Simulation summary

CH2C(O)CHCC–ScSi(010) adsorption system (scandium/silicon surface termination, Miller indices in the c < a < b setting) by rev-vdW-DF2 → minimum adsorbate–surface C–Si distance 1.95 Å, minimum adsorbate–surface C–Sc distance 2.23 Å, minimum adsorbate–surface O–Sc distance 2.23 Å, r_max(C–C), adsorbate-internal bonds 1.44 Å, maximum C–H bond distance in the adsorbate 1.11 Å, intramolecular C–O bond length of the adsorbed species 1.35 Å
CH3C(CH)CH(ads) on Mo3Si(110) with Si termination by rev-vdW-DF2 → minimum adsorbate–surface C–Si distance 1.96 Å, minimum adsorbate–surface C–Mo distance 2.24 Å, intramolecular C–H bond length of the adsorbed species 1.10 Å, r_max(C–C), adsorbate-internal bonds 1.50 Å